Simulation summary

Task: estimate the HSE06 result for GaAl₂In₂BP₆ [Cm, #8].
Answer: calculated band gap 1.49 eV

Task: estimate the r2SCAN result for the (100) surface of LaCoNiP2 [I-4m2] (5.7 Å film).
Answer: calculated band gap 0.00 eV